First-principles data

1. TiCo2PdSi4 in Pm: WC computed VBM–CBM gap 0.0 eV
2. CuPt-ordered Ga2PAs, under 1 GPa pressure: DFT-PBEsol (remark: without LO-TO splitting) maximum zone-center phonon frequency (no LO-TO splitting) 356 1/cm